DFT results

At the DFT (PBEsol) level, Y3Pd4Ga4 (C2/m) shows a density of states within about 0.4 eV of the Fermi level of 0.549 states/eV per atom.
At the SCAN+rVV10 level, Ga substituting for Ni (site 2 of 3) in Ba6Ni5O15 (R32) (1 in 5) shows a net spin moment of the cell of 1 μB and a largest spin moment on one atom of 0.545 μB.
According to BEEF-vdW, Pt₂Al (#62) has a density of states within about 0.4 eV of the Fermi level of 0.375 states/eV per atom.
At the DFT (r2SCAN) level, the neutral V_Sn defect (site 1 of 3) in AuCu₄Sn₃ (#25) (32-atom simulation cell) shows a mean outward shift of the defect site's first shell of neighbours of 0.129 Å and a largest shift of a host atom of 0.395 Å.
At the DFT (LDA) level, a neutral Ni vacancy (site 4 of 4) in RhCoNi4Al6 (Pmm2) (24-atom cell) shows a density of states within about 0.4 eV of the Fermi level of 0.476 states/eV per atom and a largest spin moment on one atom of 0.009 μB.
Experimentally, undoped ZrSiO4 (amorphous) has a band gap of 6.0 eV. According to hybrid DFT (HSE06), the Sn_Zr defect in reidite (ZrSiO₄) (#88) (sublattice concentration 1/8) has a computed widest gap near the Fermi level of 5.149 eV and a computed gap between filled and empty levels of 5.149 eV.
According to PBEsol+SOC, Rb2RuCl4Br2 (I4/mmm) has a magnetic moment of 0.22 μB/atom.
At the DFT (r2SCAN) level, the neutral Au_Mg defect (11-fold site) in Mg₄Au₂Zn (#166) (28-atom simulation cell) shows a mean outward shift of the defect site's first shell of neighbours of -0.045 Å and a largest shift of a host atom of 0.177 Å.
At the EAM (force field) level, the (110) surface of W4Mo5 (I4/mmm) (20.0 Å film) shows a surface energy of 2.29 J/m2.
At the hybrid DFT (HSE06) level, SrCaN4 (C2) shows a bulk modulus of 61 GPa.
According to DFT (LDA), a (010)-oriented surface of ordered CdS₀.₂Te₀.₈ (#8) (slab thickness = 4.5 Å) has an electron affinity of 3.57 eV.
At the MACE-MPA-0 (machine-learned potential) level, the W_In defect in phi-AgIn₂ (sublattice concentration 1/16) shows a substitution energy of 2.99 eV.